Computed values

DFT-r2SCAN predicts that the (102) surface of Li2CoIn8 in P4/mmm has a surface energy per unit area of 0.60 J/m^2.
DFT-r2SCAN predicts that the triclinic O5 Si1 V2 (011) surface in P-1 has a surface energy per unit area of 1.34 J/m^2.
DFT-r2SCAN gives the (01-11) face of silver subfluoride (Ag<sub>2</sub>F) a surface energy per unit area of 0.61 J/m^2.
DFT-r2SCAN predicts that the (110) surface of WSi in P4/nmm has a surface energy per unit area of 2.47 J/m^2.
r²SCAN+rVV10 gives the tetragonal Bi3 In4 Pb1 (110) surface in I4/mcm a surface energy per unit area of 0.55 J/m^2.
DFT-r2SCAN gives the monoclinic Bi2 Ca1 Se4 (001) surface in Pm a surface energy per unit area of 0.06 J/m^2.
r²SCAN+U gives the triclinic Cu1 O4 Sr1 (-111) surface in P-1 a surface energy per unit area of 0.48 J/m^2.
DFT-r2SCAN gives the monoclinic Ag2 Se4 Si1 Zn1 (010) surface in Pc a surface energy per unit area of 0.20 J/m^2.
DFT-r2SCAN gives the rhombohedral F6 Rb1 Ru1 (01-12) surface in R-3m a surface energy per unit area of 0.15 J/m^2.
DFT-r2SCAN gives the trigonal Nb1 O6 Ti2 (10-11) surface in P-31m a surface energy per unit area of 0.90 J/m^2.
DFT-r2SCAN gives the (100) surface of Zr4AsTe5 in C2/m a surface energy per unit area of 0.26 J/m^2.
r²SCAN+rVV10 gives the orthorhombic Bi2 Ca1 (130) surface in Cmcm a surface energy per unit area of 0.57 J/m^2.
DFT-r2SCAN predicts that the monoclinic K<sub>1.5</sub>Na<sub>0.5</sub>CrO<sub>4</sub> (010) surface (spin polarisation off) has a surface energy per unit area of 0.37 J/m^2.
DFT-r2SCAN predicts that the tetragonal Cu1 Sb2 Y1 (101) surface in P4/nmm has a surface energy per unit area of 0.77 J/m^2.
r²SCAN+rVV10 predicts that the tetragonal Al2 As1 Bi1 (211) surface in I-42d has a surface energy per unit area of 0.80 J/m^2.
DFT-r2SCAN predicts that the (11-23) surface of BaLaMgRuO6 in R3 (remark: may be polar) has a surface energy per unit area of 1.34 J/m^2.
r²SCAN+rVV10 predicts that the chalcopyrite ZnGeP<sub>2</sub> (211) surface in I-42d has a surface energy per unit area of 1.12 J/m^2.
DFT-r2SCAN predicts that the tetragonal Fe2 Pt1 (102) surface in I4/mmm has a surface energy per unit area of 1.94 J/m^2.
DFT-r2SCAN gives the orthorhombic Na3 O6 Sb1 Sr2 (010) surface in Fddd a surface energy per unit area of 0.67 J/m^2.
DFT-r2SCAN gives the tetragonal Co2 Ga4 Tc1 (101) surface in P4/mmm a surface energy per unit area of 1.68 J/m^2.
DFT-r2SCAN predicts that the tetragonal Ga1 Si1 Ta4 (312) surface in I422 has a surface energy per unit area of 2.72 J/m^2.
DFT-r2SCAN gives the orthorhombic O6 V1 Y3 (111) surface in Ibca a surface energy per unit area of 0.97 J/m^2.
DFT-r2SCAN predicts that the triclinic Nb6 O29 Sr14 (011) surface in P1 has a surface energy per unit area of 0.86 J/m^2.
DFT-r2SCAN gives the orthorhombic Cd1 Hg2 Se1 Te2 (132) surface in Imm2 a surface energy per unit area of 0.20 J/m^2.